Relaxed structures from a DFT study of these cases:
- a Ga dangling bond (backed by three N) with added SH near the interface of SiO2 on the polar faces of GaN
- a Ga dangling bond (backed by three N) near the interface of SiO2 on the polar faces of GaN

They can include metastable forms and reference structures, such as a clean host or a free molecule. Learned potentials proposed many of the starting structures, and made any amorphous part.

A periodic cell (Ga79H6N75O73SSi33, charge +1, net moment 1 μB), relaxed in r2SCAN:
267
Lattice="11.4786 0 0 -0.4415 11.4701 0 0.483 -0.349 25.1699" pbc="T T T"
N 2.299 8.848 0.432
N 8.455 7.203 0.505
N 4.593 11.109 0.599
N 9.377 4.183 0.695
N 6.246 4.882 0.742
N 3.22 5.734 0.71
N 0.114 6.481 0.71
N 5.407 8.011 0.678
N 1.005 3.469 0.846
N 10.704 9.561 0.823
N 7.719 10.353 0.842
N 1.882 0.459 0.851
N 10.311 1.188 0.904
N 7.192 1.924 0.894
N 4.104 2.724 0.965
Ga 10.247 7.734 1.243
Ga 4.069 9.345 1.208
Ga 3.716 0.881 1.334
Ga 8.01 5.434 1.257
Ga 1.876 7.062 1.253
Ga 7.194 8.547 1.316
Ga 1.022 10.087 1.31
Ga 6.755 0.111 1.377
Ga 8.971 2.431 1.425
Ga 2.758 3.998 1.429
Ga 11.117 4.74 1.351
Ga 4.994 6.204 1.362
Ga 0.559 1.704 1.495
Ga 5.876 3.186 1.517
Ga 9.451 10.888 1.486
N 1.891 7.045 3.242
N 10.241 7.774 3.238
N 4.085 9.314 3.214
N 6.746 0.117 3.341
N 3.674 0.887 3.324
N 11.139 4.722 3.316
N 8.051 5.496 3.251
N 4.98 6.255 3.308
N 7.182 8.533 3.274
N 1.014 10.065 3.276
N 0.576 1.676 3.42
N 8.943 2.435 3.382
N 5.863 3.189 3.435
N 2.76 3.976 3.368
N 9.41 10.841 3.414
Ga 1.907 0.371 3.946
Ga 9.364 4.238 3.947
Ga 3.21 5.772 3.933
Ga 0.111 6.524 3.886
Ga 8.499 7.259 3.928
Ga 5.407 8.048 3.911
Ga 2.342 8.813 3.918
Ga 10.734 9.536 3.936
Ga 4.538 11.075 3.947
Ga 10.276 1.166 4.008
Ga 7.183 1.896 3.998
Ga 4.079 2.674 3.985
Ga 0.992 3.474 3.983
Ga 6.309 4.996 3.968
Ga 7.627 10.311 3.961
N 1.89 0.369 5.908
N 7.166 1.907 5.941
N 4.075 2.683 5.946
N 0.989 3.457 5.927
N 9.357 4.24 5.904
N 6.298 4.997 5.922
N 3.224 5.763 5.889
N 0.117 6.523 5.867
N 8.496 7.271 5.9
N 5.419 8.045 5.892
N 2.344 8.822 5.889
N 10.738 9.548 5.896
N 7.625 10.314 5.924
N 4.54 11.08 5.92
N 10.271 1.154 5.961
Ga 3.646 0.879 6.534
Ga 0.581 1.653 6.524
Ga 8.93 2.447 6.524
Ga 5.857 3.212 6.539
Ga 2.754 3.99 6.519
Ga 11.13 4.736 6.494
Ga 1.895 7.035 6.486
Ga 10.259 7.785 6.531
Ga 9.403 10.807 6.531
Ga 6.748 0.121 6.559
Ga 8.044 5.505 6.585
Ga 4.983 6.269 6.555
Ga 7.179 8.54 6.564
Ga 4.106 9.302 6.563
Ga 1.005 10.069 6.559
N 11.12 4.719 8.446
N 1.915 7.039 8.425
N 6.756 0.129 8.527
N 3.638 0.883 8.498
N 0.588 1.639 8.495
N 8.912 2.448 8.458
N 5.844 3.223 8.498
N 2.728 4.002 8.481
N 4.991 6.267 8.531
N 10.251 7.785 8.496
N 7.187 8.545 8.54
N 1.003 10.078 8.547
N 9.421 10.792 8.488
N 8.023 5.501 8.559
N 4.119 9.302 8.552
Ga 10.244 1.153 8.993
Ga 4.061 2.702 9.017
Ga 0.956 3.448 9.034
Ga 0.148 6.513 8.997
Ga 7.159 1.939 9.126
Ga 9.36 4.212 9.122
Ga 3.217 5.786 9.128
Ga 2.324 8.789 9.132
Ga 4.541 11.115 9.119
Ga 1.9 0.379 9.201
Ga 6.261 4.977 9.241
Ga 8.498 7.274 9.207
Ga 5.455 8.018 9.21
Ga 10.733 9.531 9.202
Ga 7.662 10.328 9.162
N 10.19 1.155 10.875
N 3.997 2.726 10.927
N 0.216 6.501 10.87
N 7.111 1.952 11.082
N 0.851 3.371 11.061
N 9.345 4.199 11.067
N 3.226 5.763 11.08
N 2.358 8.783 11.088
N 7.719 10.353 11.116
N 4.526 11.137 11.12
N 8.488 7.261 11.194
N 1.92 0.388 11.268
N 6.204 4.949 11.274
N 5.467 8.035 11.252
N 10.775 9.475 11.259
Ga 2.707 3.981 11.488
Ga 4.111 9.326 11.49
Ga 11.079 4.833 11.608
Ga 6.793 0.152 11.697
Ga 3.732 1.017 11.731
Ga 0.395 1.511 11.653
Ga 8.908 2.412 11.664
Ga 5.725 3.116 11.746
Ga 10.331 7.582 11.687
Ga 9.512 10.886 11.685
Ga 8.013 5.439 11.799
Ga 1.878 6.998 11.773
Ga 7.257 8.617 11.908
Ga 1.081 10.018 11.918
Ga 4.913 6.261 11.989
O 10.588 6.082 13.054
O 10.979 0.37 13.179
O 4.816 2.127 13.223
H 1.709 6.888 13.29
O 8.99 2.07 13.44
O 6.672 -0.057 13.457
S 1.528 4.032 13.463
O 8.196 5.249 13.588
H 1.473 2.697 13.651
O 7.374 9.006 13.692
O 1.478 9.786 13.661
O 4.706 6.306 13.818
Si 9.854 0.989 14.261
Si 9.602 5.604 14.275
Si 7.077 10.436 14.415
O 8.521 11.182 14.744
Si 4.934 2.486 14.834
O 6.029 3.695 14.903
O 3.16 8.104 14.909
Si 2.386 9.528 14.954
O 3.553 10.671 14.954
O 10.216 4.332 15.052
Si 3.912 6.702 15.178
O 3.469 2.985 15.338
O 9.592 6.885 15.264
O 10.631 1.746 15.466
O 2.78 5.54 15.492
O 6.109 10.325 15.724
O 5.389 1.255 15.754
O 0.99 3.539 16.012
O 7.359 5.892 16.032
Si 4.723 11.13 15.992
Si 10.873 3.247 16.052
Si 2.526 4.059 16.115
Si 6.762 4.371 16.19
O 1.534 9.61 16.308
Si 8.511 6.991 16.452
O 4.781 6.847 16.575
O 7.876 3.335 16.728
O 8.185 8.568 16.679
O 10.502 9.913 16.87
O 5.621 4.514 17.336
Si 0.496 9.624 17.524
Si 9.026 9.693 17.513
O 4.198 10.858 17.492
O 10.286 3.347 17.56
O 2.82 4.077 17.664
O 8.123 11.023 17.706
Si 5.278 6.006 17.902
O 9.123 6.488 17.864
Si 8.745 3.232 18.106
O 0.526 8.187 18.294
O 0.919 10.818 18.554
O 6.619 6.525 18.689
O 8.491 1.857 18.887
Si 4.847 -0.136 19.032
Si 7.988 0.331 19.028
Si 2.81 4.911 19.037
O 4.106 5.892 19.005
O 9.382 9.226 19.029
O 8.294 4.413 19.124
Si 8.137 6.029 19.075
O 6.4 0.264 19.156
O 1.489 5.831 19.192
O 3.992 1.224 19.294
Si 0.996 7.325 19.591
O 3.989 10.09 20.005
Si 1.19 -0.1 20.08
O 2.914 3.723 20.104
O 2.259 8.082 20.248
O 1.644 1.442 20.291
Si 3.125 2.137 20.334
Si 9.436 10.135 20.381
O 8.135 11.088 20.366
O 8.606 6.678 20.464
O 10.683 11.156 20.485
O 11.239 7.141 20.641
Si 2.853 9.411 20.955
O 1.662 10.5 21.086
Si 9.79 7.392 21.308
O 9.522 8.981 21.496
O 3.956 2.177 21.712
O 5.373 0.03 22.324
O 3.245 8.955 22.472
Si 4.846 1.454 22.823
O 9.678 6.758 22.822
O 5.737 8.945 23.39
O 4.927 4.463 23.497
O 11.066 4.578 23.533
O 1.132 7.631 23.492
O 6.052 2.224 23.597
O 9.778 2.217 23.615
O 8.368 4.411 23.625
O 2.329 5.025 23.555
O 6.978 6.551 23.646
O 1.13 1.187 23.729
O 7.794 -0.254 23.803
O 4.274 6.902 23.79
O 8.32 8.628 23.825
Si 2.287 8.695 23.776
O 9.92 10.644 23.827
Ga 5.61 10.681 23.77
Ga 0.765 5.886 23.914
Si 8.532 7.042 23.932
O 1.615 10.183 23.886
O 3.717 0.985 23.964
Si 9.793 3.758 24.037
Ga 6.609 3.998 23.96
Ga 10.862 0.887 24.095
Si 3.779 5.372 24.079
Si 5.737 7.546 24.074
Si 8.451 10.162 24.239
Si 2.309 0.262 24.259
H 7.641 1.543 25.037
H 1.499 3.065 24.992
H 11.133 9.337 24.976
H 4.674 2.405 25.12

A periodic cell (Ga79H6N75O73SSi33, charge +2), relaxed in r2SCAN:
267
Lattice="11.4786 0 0 -0.4415 11.4701 0 0.483 -0.349 25.1699" pbc="T T T"
N 2.3 8.851 0.431
N 8.456 7.205 0.502
N 4.596 11.112 0.593
N 9.381 4.187 0.699
N 6.248 4.886 0.74
N 3.222 5.737 0.713
N 0.115 6.483 0.712
N 5.409 8.015 0.673
N 10.706 9.563 0.82
N 7.721 10.355 0.84
N 1.883 0.463 0.855
N 10.316 1.19 0.907
N 7.194 1.927 0.89
N 1.009 3.472 0.855
N 4.106 2.73 0.969
Ga 8.012 5.438 1.247
Ga 1.878 7.067 1.242
Ga 10.247 7.737 1.233
Ga 4.071 9.349 1.196
Ga 3.721 0.883 1.319
Ga 11.12 4.743 1.35
Ga 7.196 8.55 1.306
Ga 1.024 10.088 1.301
Ga 6.757 0.113 1.364
Ga 8.974 2.432 1.414
Ga 2.761 4.003 1.43
Ga 4.998 6.209 1.352
Ga 0.562 1.707 1.494
Ga 5.882 3.19 1.508
Ga 9.453 10.889 1.478
N 8.055 5.5 3.248
N 1.895 7.051 3.24
N 10.244 7.779 3.236
N 4.089 9.316 3.211
N 6.751 0.119 3.337
N 3.68 0.887 3.319
N 11.144 4.725 3.328
N 4.986 6.26 3.303
N 7.187 8.536 3.271
N 1.016 10.066 3.274
N 0.581 1.681 3.431
N 8.947 2.438 3.378
N 5.871 3.192 3.431
N 2.764 3.979 3.38
N 9.414 10.842 3.411
Ga 1.915 0.368 3.929
Ga 9.361 4.24 3.933
Ga 3.217 5.785 3.916
Ga 0.116 6.535 3.87
Ga 8.502 7.263 3.919
Ga 5.413 8.053 3.9
Ga 2.347 8.818 3.91
Ga 10.738 9.539 3.93
Ga 4.545 11.074 3.935
Ga 10.275 1.166 3.993
Ga 7.189 1.895 3.987
Ga 4.091 2.67 3.967
Ga 0.996 3.477 3.984
Ga 6.314 5 3.955
Ga 7.631 10.312 3.951
N 1.9 0.363 5.901
N 7.178 1.905 5.936
N 4.094 2.676 5.939
N 9.353 4.241 5.9
N 6.303 5.002 5.917
N 3.234 5.779 5.881
N 0.122 6.537 5.862
N 8.502 7.274 5.899
N 5.427 8.051 5.889
N 2.349 8.826 5.889
N 10.744 9.554 5.899
N 7.63 10.316 5.922
N 4.547 11.079 5.916
N 10.271 1.152 5.956
N 0.999 3.461 5.968
Ga 6.754 0.121 6.55
Ga 3.654 0.872 6.521
Ga 0.579 1.62 6.484
Ga 8.936 2.446 6.518
Ga 5.878 3.213 6.522
Ga 2.803 4.003 6.461
Ga 11.111 4.767 6.45
Ga 4.997 6.279 6.545
Ga 1.898 7.043 6.479
Ga 10.26 7.795 6.528
Ga 9.404 10.808 6.528
Ga 8.045 5.513 6.578
Ga 7.185 8.543 6.558
Ga 4.112 9.303 6.556
Ga 1.012 10.068 6.558
N 11.119 4.733 8.443
N 1.914 7.044 8.425
N 6.759 0.13 8.524
N 3.638 0.875 8.49
N 0.597 1.641 8.501
N 8.926 2.446 8.459
N 5.865 3.225 8.486
N 2.776 4.015 8.467
N 5.001 6.27 8.528
N 10.256 7.788 8.5
N 7.194 8.546 8.54
N 9.428 10.802 8.492
N 8.032 5.503 8.56
N 4.122 9.298 8.552
N 1.008 10.089 8.557
Ga 0.992 3.462 8.678
Ga 10.25 1.157 9.009
Ga 4.095 2.681 8.983
Ga 0.151 6.526 9.007
Ga 7.17 1.936 9.119
Ga 9.358 4.208 9.12
Ga 3.229 5.813 9.114
Ga 2.328 8.795 9.134
Ga 4.547 11.109 9.113
Ga 1.908 0.386 9.223
Ga 6.268 4.979 9.235
Ga 8.503 7.277 9.209
Ga 5.463 8.023 9.208
Ga 10.736 9.538 9.198
Ga 7.665 10.329 9.155
N 10.208 1.159 10.891
N 4.017 2.695 10.888
N 0.208 6.481 10.879
N 7.12 1.947 11.077
N 9.35 4.192 11.059
N 3.225 5.774 11.074
N 2.357 8.77 11.096
N 7.714 10.349 11.113
N 4.525 11.128 11.117
N 8.49 7.261 11.205
N 1.913 0.403 11.294
N 6.201 4.945 11.275
N 5.468 8.031 11.253
N 10.776 9.477 11.257
Ga 2.818 3.995 11.445
Ga 4.11 9.318 11.497
Ga 6.793 0.148 11.696
Ga 3.742 1.003 11.737
Ga 8.911 2.407 11.674
Ga 5.743 3.108 11.747
Ga 11.02 4.87 11.681
Ga 10.33 7.595 11.69
Ga 9.494 10.871 11.683
Ga 0.354 1.435 11.802
N 0.846 3.383 11.823
Ga 8.008 5.44 11.802
Ga 1.867 6.99 11.795
Ga 7.252 8.618 11.919
Ga 1.083 10.007 11.921
Ga 4.926 6.269 12.008
O 10.609 6.086 13.093
O 10.954 0.334 13.214
O 4.805 2.145 13.213
H 1.701 6.836 13.304
O 8.998 2.069 13.447
S 1.718 3.57 13.393
O 6.664 -0.028 13.456
H 2.061 2.28 13.593
O 8.214 5.234 13.583
O 7.34 9.025 13.697
O 1.441 9.78 13.665
O 4.684 6.296 13.821
Si 9.832 0.986 14.297
Si 9.604 5.598 14.303
Si 7.045 10.453 14.428
Si 4.905 2.523 14.828
O 8.49 11.188 14.768
O 6.002 3.72 14.903
O 3.162 8.123 14.881
O 3.513 10.697 14.938
O 10.239 4.317 15.04
Si 2.365 9.533 14.954
Si 3.872 6.702 15.176
O 3.416 3.053 15.271
O 9.582 6.884 15.275
O 2.707 5.563 15.445
O 10.629 1.743 15.483
O 6.063 10.358 15.724
O 5.317 1.288 15.756
O 7.341 5.907 16.017
Si 4.673 11.156 15.993
Si 10.872 3.245 16.078
O 0.978 3.542 16.08
Si 2.487 4.108 16.128
Si 6.746 4.388 16.196
O 1.522 9.603 16.31
Si 8.491 7.003 16.458
O 4.73 6.829 16.578
O 7.86 3.345 16.713
O 8.169 8.581 16.669
O 10.491 9.917 16.865
O 5.618 4.526 17.35
Si 0.481 9.627 17.528
Si 9.014 9.701 17.509
O 4.146 10.875 17.486
O 10.253 3.353 17.57
O 2.879 4.122 17.65
O 8.114 11.034 17.698
Si 5.258 6.015 17.914
O 9.103 6.494 17.865
Si 8.711 3.238 18.108
O 0.511 8.189 18.293
O 0.904 10.822 18.554
O 6.605 6.553 18.676
O 8.45 1.864 18.884
Si 4.821 -0.133 19.03
Si 7.966 0.331 19.022
Si 2.811 4.924 19.046
O 4.109 5.903 19.041
O 9.366 9.23 19.023
O 6.378 0.248 19.134
O 8.254 4.423 19.117
Si 8.114 6.04 19.076
O 1.481 5.833 19.175
O 3.979 1.232 19.3
Si 0.983 7.323 19.585
O 3.964 10.092 19.999
Si 1.171 -0.102 20.084
O 2.885 3.72 20.094
O 2.248 8.073 20.247
O 1.633 1.435 20.305
Si 3.109 2.139 20.342
Si 9.417 10.138 20.377
O 8.114 11.089 20.359
O 8.589 6.681 20.465
O 10.662 11.161 20.481
O 11.227 7.137 20.635
Si 2.834 9.406 20.95
O 1.635 10.485 21.087
Si 9.78 7.394 21.302
O 9.508 8.983 21.491
O 3.942 2.19 21.719
O 5.368 0.042 22.314
O 3.238 8.957 22.467
Si 4.842 1.464 22.822
O 9.677 6.759 22.818
O 5.734 8.948 23.383
O 4.927 4.467 23.497
O 11.069 4.576 23.535
O 1.127 7.635 23.498
O 6.049 2.228 23.6
O 9.772 2.216 23.627
O 8.371 4.418 23.632
O 2.327 5.025 23.561
O 6.976 6.551 23.642
O 1.132 1.195 23.735
O 7.795 -0.251 23.802
O 4.271 6.906 23.791
O 8.316 8.628 23.827
Si 2.284 8.698 23.77
O 9.922 10.644 23.831
Ga 5.611 10.686 23.751
Ga 0.763 5.888 23.909
Si 8.531 7.041 23.926
O 1.614 10.187 23.891
O 3.72 0.986 23.971
Si 9.795 3.76 24.037
Ga 6.61 4.002 23.951
Ga 10.864 0.887 24.09
Si 3.779 5.375 24.077
Si 5.736 7.55 24.065
Si 8.452 10.162 24.234
Si 2.31 0.266 24.258
H 7.644 1.547 25.032
H 1.503 3.069 25
H 11.135 9.339 24.973
H 4.675 2.416 25.123

A periodic cell (Ga79H6N75O73SSi33, charge +2), relaxed in r2SCAN:
267
Lattice="11.4786 0 0 -0.4415 11.4701 0 0.483 -0.349 25.1699" pbc="T T T"
N 2.288 8.845 0.424
N 8.441 7.198 0.506
N 4.58 11.105 0.592
N 9.366 4.179 0.686
N 6.236 4.877 0.735
N 3.213 5.728 0.697
N 0.104 6.475 0.695
N 5.396 8.006 0.669
N 1.869 0.453 0.841
N 0.995 3.463 0.835
N 10.69 9.553 0.815
N 7.702 10.349 0.837
N 10.297 1.183 0.896
N 7.179 1.918 0.884
N 4.094 2.715 0.952
Ga 1.865 7.055 1.24
Ga 10.235 7.725 1.235
Ga 4.058 9.339 1.201
Ga 3.701 0.873 1.327
Ga 11.107 4.735 1.34
Ga 8.001 5.428 1.256
Ga 7.18 8.543 1.314
Ga 1.008 10.079 1.302
Ga 6.742 0.106 1.373
Ga 8.958 2.427 1.415
Ga 2.748 3.992 1.414
Ga 4.984 6.201 1.356
Ga 0.546 1.698 1.483
Ga 5.866 3.18 1.509
Ga 9.436 10.881 1.475
N 8.043 5.477 3.248
N 1.886 7.025 3.23
N 10.234 7.756 3.229
N 4.08 9.296 3.207
N 6.74 0.103 3.337
N 3.667 0.87 3.314
N 11.131 4.707 3.306
N 4.976 6.239 3.301
N 7.174 8.519 3.272
N 1.006 10.046 3.268
N 0.568 1.661 3.408
N 8.935 2.42 3.371
N 5.859 3.174 3.427
N 2.756 3.961 3.353
N 9.4 10.826 3.401
Ga 1.9 0.355 3.937
Ga 9.358 4.219 3.944
Ga 3.207 5.753 3.929
Ga 0.108 6.508 3.88
Ga 8.491 7.241 3.924
Ga 5.402 8.029 3.917
Ga 2.339 8.791 3.909
Ga 10.722 9.52 3.926
Ga 4.533 11.056 3.941
Ga 10.269 1.148 3.999
Ga 7.179 1.878 4
Ga 4.075 2.658 3.978
Ga 0.988 3.459 3.973
Ga 6.302 4.979 3.973
Ga 7.622 10.294 3.963
N 1.883 0.341 5.893
N 10.266 1.128 5.944
N 7.168 1.881 5.942
N 4.076 2.658 5.932
N 0.99 3.436 5.911
N 9.351 4.208 5.899
N 6.289 4.973 5.927
N 3.224 5.731 5.881
N 0.117 6.5 5.857
N 8.489 7.243 5.891
N 5.415 8.014 5.897
N 2.346 8.784 5.875
N 10.721 9.524 5.88
N 7.622 10.29 5.925
N 4.538 11.051 5.906
Ga 3.643 0.855 6.522
Ga 0.57 1.635 6.518
Ga 8.933 2.414 6.54
Ga 5.854 3.184 6.549
Ga 2.753 3.961 6.526
Ga 11.124 4.711 6.488
Ga 1.898 6.999 6.491
Ga 10.25 7.76 6.521
Ga 0.997 10.031 6.53
Ga 9.398 10.794 6.546
Ga 6.739 0.094 6.57
Ga 8.039 5.478 6.587
Ga 4.97 6.24 6.581
Ga 7.175 8.515 6.572
Ga 4.102 9.279 6.567
N 11.118 4.69 8.429
N 1.937 6.976 8.429
N 6.749 0.091 8.53
N 3.64 0.847 8.465
N 0.592 1.621 8.462
N 8.934 2.398 8.475
N 5.858 3.182 8.5
N 2.743 3.956 8.474
N 10.244 7.75 8.477
N 7.189 8.51 8.543
N 4.123 9.272 8.545
N 1.001 10.002 8.489
N 9.426 10.778 8.504
N 8.025 5.463 8.555
N 4.978 6.225 8.562
Ga 4.07 2.652 9.04
Ga 0.151 6.484 8.973
Ga 1.885 0.319 9.125
Ga 10.288 1.126 9.062
Ga 7.175 1.893 9.14
Ga 0.966 3.426 9.061
Ga 9.365 4.173 9.125
Ga 2.333 8.74 9.119
Ga 4.526 11.09 9.144
Ga 3.213 5.703 9.197
Ga 8.501 7.235 9.211
Ga 5.454 7.987 9.223
Ga 10.736 9.493 9.192
Ga 7.664 10.297 9.181
Ga 6.27 4.936 9.255
N 0.224 6.498 10.841
N 4.037 2.656 10.931
N 10.304 1.143 10.962
N 0.886 3.455 11.019
N 1.876 0.257 11.065
N 7.165 1.9 11.082
N 9.355 4.158 11.07
N 2.375 8.707 11.064
N 7.724 10.328 11.123
N 4.491 11.119 11.139
N 3.222 5.641 11.183
N 8.498 7.218 11.201
N 10.772 9.421 11.216
N 6.233 4.912 11.271
N 5.472 8.005 11.251
Ga 11.098 4.818 11.547
Ga 4.109 9.301 11.504
Ga 2.681 3.824 11.638
Ga 6.767 0.123 11.721
Ga 0.547 1.577 11.692
Ga 8.952 2.363 11.703
Ga 5.76 3.071 11.746
Ga 10.34 7.561 11.662
Ga 9.525 10.845 11.727
Ga 3.598 0.969 11.756
Ga 8.03 5.399 11.818
Ga 1.879 6.944 11.788
Ga 1.073 9.969 11.847
Ga 7.265 8.589 11.92
Ga 4.933 6.218 11.986
O 10.688 6.005 13.046
O 10.767 0.018 13.309
S 2.096 2.148 13.322
O 5.084 2.204 13.271
H 1.686 6.899 13.304
O 8.975 1.961 13.472
O 6.169 11.241 13.455
O 8.282 5.211 13.606
O 1.549 9.795 13.585
O 7.44 8.934 13.712
O 4.816 6.352 13.809
Si 9.761 0.83 14.316
Si 9.695 5.567 14.269
Si 7.023 10.321 14.464
Si 5.148 2.497 14.863
O 3.205 8.13 14.885
Si 2.394 9.543 14.924
H 1.319 2.669 14.97
O 6.217 3.711 14.964
O 10.351 4.286 15.026
O 3.507 10.73 15.002
O 8.342 11.173 14.953
Si 3.952 6.718 15.123
O 2.794 5.521 15.281
O 9.688 6.83 15.281
O 3.703 3.038 15.449
O 10.615 1.647 15.468
O 6.012 10.162 15.732
O 5.525 1.215 15.758
O 1.125 3.283 15.763
Si 10.861 3.14 16.012
Si 2.66 4.106 16.02
Si 4.725 11.112 16.009
O 7.406 5.946 16.058
Si 6.876 4.412 16.248
O 1.496 9.572 16.254
Si 8.589 7.015 16.449
O 4.769 6.783 16.554
O 8.253 8.591 16.641
O 8.041 3.423 16.77
O 10.513 9.988 16.903
O 5.701 4.5 17.371
Si 0.512 9.65 17.512
Si 9.031 9.73 17.516
O 4.225 10.879 17.524
O 10.441 3.325 17.556
O 2.571 4.255 17.575
O 8.096 11.035 17.727
Si 5.314 5.997 17.897
O 9.17 6.532 17.881
Si 8.885 3.265 18.152
O 0.526 8.224 18.307
O 0.986 10.837 18.531
O 6.651 6.509 18.703
O 8.597 1.881 18.896
Si 4.887 -0.098 19.05
Si 8.015 0.376 19.046
Si 2.774 4.971 19.009
O 4.108 5.89 18.963
O 9.36 9.24 19.033
Si 8.188 6.059 19.089
O 6.425 0.365 19.181
O 8.445 4.45 19.164
O 3.997 1.241 19.29
O 1.485 5.891 19.28
Si 0.999 7.396 19.624
O 2.939 3.729 19.997
O 4.051 10.13 20.038
Si 1.216 -0.073 20.05
O 1.627 1.484 20.244
Si 3.115 2.157 20.301
O 2.273 8.158 20.25
Si 9.442 10.155 20.379
O 8.158 11.132 20.385
O 10.715 11.147 20.448
O 8.618 6.722 20.482
O 11.249 7.22 20.677
Si 2.886 9.472 20.964
O 1.713 10.583 21.085
Si 9.793 7.439 21.332
O 9.508 9.024 21.517
O 3.913 2.203 21.703
O 5.391 0.067 22.311
O 3.252 9.003 22.488
Si 4.808 1.475 22.805
O 9.687 6.782 22.839
O 5.724 8.949 23.384
O 4.925 4.473 23.476
O 11.061 4.568 23.521
O 2.322 5.011 23.545
O 1.146 7.619 23.469
O 6.01 2.25 23.585
O 9.754 2.214 23.61
O 8.366 4.422 23.611
O 6.968 6.545 23.64
O 1.111 1.188 23.723
O 7.774 -0.25 23.8
O 4.265 6.901 23.773
O 8.29 8.625 23.828
Si 2.278 8.7 23.769
O 9.9 10.642 23.829
Ga 5.591 10.685 23.767
O 3.698 0.961 23.939
Ga 0.757 5.88 23.896
Si 8.522 7.041 23.933
O 1.571 10.173 23.885
Si 9.785 3.757 24.026
Ga 6.609 4.03 23.952
Ga 10.843 0.885 24.083
Si 3.767 5.372 24.067
Si 5.728 7.548 24.063
Si 2.284 0.252 24.247
Si 8.43 10.16 24.234
H 7.635 1.534 25.028
H 1.486 3.059 24.98
H 11.12 9.329 24.968
H 4.67 2.396 25.108
